First-principles data

r2SCAN+rVV10 predicts that Rb2PaBr4Cl2 [C2/m] has a nearest neighbours (Pa–Cl) of 2.61 Å, a nearest neighbours (Pa–Br) of 2.81 Å and a nearest neighbours (Rb–Cl) of 3.32 Å. DFT-r2SCAN gives V2Rh3Ir3 [Pmmm] a unscreened plasma energy of free electrons of 5.43 eV, a least unscreened plasma energy over polarisations of 5.36 eV, a plasmonic quality −ε1/ε2 at 633 nm of 0.03, a sunlight absorbed by an opaque piece of 29 %, a daylight through a 10 nm film of 5 % and a width of hyperbolic range of 0.00 eV.